First-principles data

formula  case  functional  remark  result
TiN(111) with a full layer of O in the places of the next N, and H on one O in three, carrying the product of O-H* + MoOF₄ → O-MoOF₃* + HF  reaction MoOF3* + H2 → MoHF3(OH)*, 0.93 nm² supercell  optB88-vdW//r2SCAN+rVV10  not checked against measurements  activation barrier (from the adsorbed state) 1.77 eV; transition-state energy (relative to the separated reactants) 1.64 eV; reaction energy (from the separated reactants to the adsorbed products, with the surface annealed) 0.84 eV
amorphous HfO₂ with 6.7×10¹⁴ OH/cm²  reaction CHO2* + H2O → HCOOH + OH* at a full inhibitor layer of HCOOH (bound by HCOOH + OH* → CHO2* + H2O; 6.7 per nm²), 1.19 nm² supercell  optB88-vdW//r2SCAN+rVV10  r2SCAN+rVV10 missed its lab check on layers' densities and losses; a higher saddle may lie on the way; an unconfirmed saddle; one patch of a glass that a learned potential made  activation barrier (from the adsorbed state) 1.24 eV; transition-state energy (relative to the separated reactants) 0.55 eV